Cl at the Σ7 (0001) twist grain boundary in hcp Ru, substituting on the most open Ru site, one solute atom per 1.33 nm² / DFT-r2SCAN (remark: this method missed its lab check) / segregation energy from a substitutional site in bulk Ru (negative if bound) -1.30 eV